Compound, Case, Method, Remark, Result
amorphous HfO2 with 6.7 OH/nm², "reaction [C8H17S]* + Hf(NMe2)4 → NMe2* + [C8H17S]Hf(NMe2)3 (Hf(NMe2)4 = tetrakis(dimethylamido)hafnium) at a full inhibitor layer of 1-octanethiol (bound by OctSH + OH* → C8H17S* + H2O; 4.2 per nm²), less one molecule per cell,, 1.19 nm² surface unit cell", r²SCAN+rVV10, not checked against measurements; one patch of a glass that a learned potential made, ΔEr for forming the adsorbed products from the non-interacting reactants -0.15 eV
TiN(100) (clean surface), "reaction Ru(tmm)(CO)3 → Ru(tmm)(CO)2* + CO* (Ru(tmm)(CO)3 = tricarbonyl(trimethylenemethane)ruthenium) at a full inhibitor layer of 1,2-ethanedithiol (bound by ethanedithiol → C2H5S2* + ½ H2; 3.4 per nm²), less one molecule per cell,, 1.78 nm² surface unit cell", rev-vdW-DF2//r²SCAN+rVV10, not checked against measurements; other bonds change too; the reference layer relaxed to a lower form, ΔEr for forming the adsorbed products from the non-interacting reactants 0.52 eV
amorphous SiO2 with 4.1 OH/nm², "bis(1-dimethylamino-2-propoxo)nickel adsorbed, A = 1.45 nm², P = 10 Pa", transition-state theory on ωB97M-V//r²SCAN+rVV10, not checked against measurements; one patch of a glass that a learned potential made; the slab has a lower form, "log10 θeq of the intact molecule at 250 °C, neglecting reactions 0.0"